| formula | symmetry | system | method | remark | result |
|---|---|---|---|---|---|
| rutile GeO2 | P42/mnm | bands: hse06, direction: fastest, kelvin: 300, field: 100, length: 50 | ensemble Monte Carlo (on r2SCAN's valleys corrected by HSE06) | - | mean velocity of electrons over their first 50 nm at 100 kV/cm 1.49 10⁷ cm/s; electron mobility along the field by Monte Carlo 460 cm²/(V s) |
| wurtzite-stannite Cu2MgSiS4 | - | bands: hse06, direction: fastest, kelvin: 300, field: 100, length: 50, height: 0.4 | ensemble Monte Carlo (on r2SCAN's valleys corrected by HSE06, with an input set by hand) | with an input chosen by hand | mean velocity of electrons over their first 50 nm at 100 kV/cm 1.85 10⁷ cm/s; electron mobility along the field by Monte Carlo 510 cm²/(V s) |
| GaSiO3 | P-31m | - | ensemble Monte Carlo (on r2SCAN's valleys corrected by HSE06) | - | mean velocity of electrons over their first 50 nm at 100 kV/cm 1.07 10⁷ cm/s; drift velocity of electrons at 100 kV/cm 1.13 10⁷ cm/s |
| ordered ZnTe0.25Se0.75 | R3m | - | ensemble Monte Carlo (on r2SCAN's valleys corrected by HSE06) | - | mean velocity of electrons over their first 50 nm at 100 kV/cm 3.47 10⁷ cm/s; drift velocity of electrons at 100 kV/cm 0.82 10⁷ cm/s |
| HgBeS2 | I-42d | - | ensemble Monte Carlo (on r2SCAN's valleys corrected by HSE06) | - | mean velocity of electrons over their first 50 nm at 100 kV/cm 1.47 10⁷ cm/s; drift velocity of electrons at 100 kV/cm 1.53 10⁷ cm/s |
| CuCdAlS3 | Cm | - | ensemble Monte Carlo (on r2SCAN's valleys corrected by HSE06) | - | mean velocity of electrons over their first 50 nm at 100 kV/cm 2.14 10⁷ cm/s; drift velocity of electrons at 100 kV/cm 1.52 10⁷ cm/s |
| MgZn2Te3 | Cc | - | ensemble Monte Carlo (on r2SCAN's valleys corrected by HSE06) | - | mean velocity of electrons over their first 50 nm at 100 kV/cm 3.25 10⁷ cm/s; drift velocity of electrons at 100 kV/cm 0.77 10⁷ cm/s |
| K4CdAs2 | R-3m | - | ensemble Monte Carlo (on r2SCAN's valleys corrected by HSE06) | - | mean velocity of electrons over their first 50 nm at 100 kV/cm 1.63 10⁷ cm/s; drift velocity of electrons at 100 kV/cm 0.62 10⁷ cm/s |